(101) surface of α-cristobalite SiO2 with 4.9 Q³ silanols/nm², band of the O-H stretch of OH bonded to Si (2 modes per cell) at the reacting site before the step O-H* + SiH2I2 → O-SiH2I* + HI, A_cell = 1.6 nm² | DFT (PBEsol) | ⟨d⟩ of the stretching bonds: 0.979 Å
otherwise hydrogen-covered silicon (111) face, band of the Si-H stretch of SiH bonded to three Si (one mode per cell) at the reacting site after the step SiH4(g) → SiH3* + H* (at two neighbouring top atoms (bare Si and bare Si)), A_cell = 1.2 nm² | rev-vdW-DF2 (remark: the product may have lower forms) | ⟨d⟩ of the stretching bonds: 1.509 Å